Simulation summary

r²SCAN+rVV10 predicts that cubic inverse perovskite Sr3SiO has a bulk modulus B_0 of 54 GPa.
r²SCAN gives Hf3Sb (hafnium antimonide) (space group No. 82) a nearest-neighbour Hf–Sb distance of 2.86 Å.
r²SCAN predicts that Ti9C4O2 (space group P-3c1) has a nearest-neighbour Ti–C distance of 2.09 Å and a nearest-neighbour Ti–O distance of 2.13 Å.
r²SCAN gives Co4ZnSi3 (cobalt zinc silicide) (space group No. 146) a magnetic polarization J of 0.29 T and a spin polarisation at the Fermi level of -44 %.
r²SCAN + SOC predicts that Cs2GeH4 (space group No. 11) has a valence-band spin splitting of 0.00 meV, a valence-band linear Rashba/Dresselhaus spin-splitting coefficient of 0.00 eV Å, a conduction-band spin splitting Δ_c of 0.00 meV and a conduction band spin splitting parameter α_c of 0.00 eV Å.
r²SCAN gives intermetallic La2RhCu3 (space group No. 25) an unscreened Drude plasma energy of 3.38 eV, a smallest principal Drude plasma energy ħω_p of 2.96 eV, a lowest plasmon excitation energy of 11.02 eV, a localized surface plasmon resonance quality factor −ε_1/ε_2 at 633 nm of 0.13, an opaque-surface solar absorptance α_sol of 41 % and a luminous transmittance T_lum for a 10 nm thin film of 24 %.
r²SCAN predicts that intermetallic Nb3Ni6Al2 (space group No. 229) has an unscreened Drude plasma energy of 3.47 eV, a lowest plasmon excitation energy of 16.22 eV, a localized surface plasmon resonance quality factor −ε_1/ε_2 at 633 nm of 0.05, an opaque-surface solar absorptance α_sol of 36 %, a luminous transmittance T_lum for a 10 nm thin film of 15 % and an avg. Im ε_inter for λ from 800 to 2500 nm of 48.
r²SCAN+U predicts that ferrous hydroxychloride (space group No. 14) has a Θ_CW of -19 K.
r²SCAN gives MgPuO4 (space group P21/c) a CBM effective mass of 3.90 mₑ.
r²SCAN gives intermetallic BaAg4Al4 (space group No. 137) an unscreened Drude plasma energy of 4.17 eV, a smallest principal Drude plasma energy ħω_p of 3.17 eV, a lowest plasmon excitation energy of 10.32 eV, a localized surface plasmon resonance quality factor −ε_1/ε_2 at 633 nm of 0.18, an opaque-surface solar absorptance α_sol of 36 % and a luminous transmittance T_lum for a 10 nm thin film of 20 %.
r²SCAN+rVV10 shifted to the HSE06 gap gives Ge(IO3)4 (space group No. 2) a refractive index at 589 nm in a direction 31° from the a axis of 2.02, an index of refraction at 589 nm for light polarized 37° from the c-axis of 2.17 and an index of refraction at 589 nm along a principal axis tilted 17° from b of 2.22.
r²SCAN predicts that intermetallic Y3NiGa3Sn2 (space group No. 189) has a nearest-neighbour Ni–Ga distance of 2.65 Å, a nearest-neighbour Y–Ni distance of 2.73 Å and a nearest-neighbour Ga–Sn distance of 2.94 Å.
r²SCAN+U gives CoPtF6 (cobalt platinum fluoride) (space group No. 163) a CBM effective mass of 2.80 mₑ.
r²SCAN gives YAgOTe (space group No. 129) an energy offset between the first and second valence bands of 0.00 eV.
r²SCAN+rVV10 shifted to the HSE06 gap predicts that C5H10 (space group No. 14) has a long-wavelength refractive index of 1.59, an electronic contribution to the dielectric constant of 2.53, an index of refraction n for 589 nm light of 1.60, a long-wavelength birefringence of 0.004, a Δn(589 nm) of 0.004 and an Abbe number of 72.
r²SCAN gives TaAlB4 (tantalum aluminum boride) (space group No. 71) a partial DOS of Ta 5d states at E_F per eV and Ta atom of 0.49, a partial DOS of Al 3p states at E_F per eV and Al atom of 0.054 and a partial DOS of B 2p states at E_F per eV and B atom of 0.073.
r²SCAN gives LiCd3 (space group P63/mmc) an interband ε_2 at 0.5 eV of 51, an interband ε_2 at 0.75 eV of 32, an interband ε_2 at 1 eV of 40, an interband ε_2 at 1.25 eV of 39, an interband ε_2 at 1.5 eV of 45 and an interband ε_2 at 2 eV of 18.
r²SCAN+rVV10 predicts that Cs2TcBr5F (space group No. 107) has an abs(C_Q) for Tc of 17.8 MHz, a highest NQR transition frequency for Tc of 2.96 MHz, a main component V_zz of the EFG tensor at F of 11.3 ×10²¹ V/m² and a η_Q(F) of 0.00.
r²SCAN+U gives Ba2Ni(OH)6 (space group No. 14) a hole effective mass along the b axis of 6.8 mₑ, a hole mass 12° off the ab-plane normal of 36 mₑ and an effective hole mass along a direction 12° from the a axis of 47 mₑ.
r²SCAN shifted to the HSE06 gap gives Mg2BN2Br (space group No. 15) a long-wavelength refractive index of 1.86, an electronic contribution to the dielectric constant of 3.48, an index of refraction n for 589 nm light of 1.90, a long-wavelength birefringence of 0.213, a Δn(589 nm) of 0.227 and an Abbe number of 36.
r²SCAN gives intermetallic Ca8PtZn2 (space group No. 8) a nearest-neighbour Ca–Pt distance of 2.97 Å and a nearest-neighbour Ca–Zn distance of 3.02 Å.
HSE predicts that Rb2W3O9(TeO3) (space group No. 159) has a calculated direct gap E_g^dir of 4.12 eV, a calculated band-gap energy (incl. SOC) of 3.90 eV and a calculated spin-orbit-corrected direct band-gap energy of 3.90 eV.
r²SCAN+rVV10 predicts that RhTe6Br3 (space group No. 167) has a number of electrons in occupied 4d states per Rh atom of 8.3, a normalized first moment of the occupied Rh 4d projected density of states about the VBM of -2.32 eV, a number of electrons in occupied 5s states per Te atom of 1.9, a normalized first moment of the occupied Te 5s projected density of states about the VBM of -10.98 eV, a number of electrons in occupied 5p states per Te atom of 3.8 and a normalized first moment of the occupied Te 5p projected density of states about the VBM of -2.92 eV.
r²SCAN predicts that RbCdSbF6 (space group No. 143) has a CBM effective mass of 2.10 mₑ.
r²SCAN+rVV10 gives GaPBr (space group No. 166) a d_NN(P–P) of 2.20 Å and a nearest-neighbour Ga–Br distance of 2.27 Å.
r²SCAN+rVV10 predicts that OsC4O4Cl2 (space group C2/c) has an elastic tensor component C11 of 20.2 GPa, an elastic tensor component C12 of 5.1 GPa, an elastic tensor component C13 of 7.2 GPa, an elastic tensor component C22 of 34.8 GPa, an elastic tensor component C23 of 6.6 GPa and an elastic tensor component C33 of 19.1 GPa.
r²SCAN predicts that intermetallic Mg5Zr3 (space group No. 65) has a ρ × λ (worst axis) of 42.7 ×10⁻¹⁶ Ω m².
r²SCAN gives Mn2SbAs (space group P-6m2) a reflectance at 450 nm of 46 %, a reflectance at 550 nm of 50 %, a reflectance at 633 nm of 57 % and a reflectance at 650 nm of 59 %.
r²SCAN gives intermetallic Ba3Rh4Cu2 (space group No. 12) a ρ × λ (worst axis) of 114 ×10⁻¹⁶ Ω m².
r²SCAN predicts that intermetallic Zr2TiIn2 (space group No. 12) has a nearest-neighbour Ti–In distance of 2.95 Å and a nearest-neighbour Zr–Ti distance of 3.00 Å.
r²SCAN predicts that intermetallic ScPd8Ga2 (space group No. 12) has a formation energy from the elements of -0.6 eV per atom.
r²SCAN predicts that intermetallic Ca4PtAu3 (space group No. 25) has a bulk modulus B_0 of 57 GPa.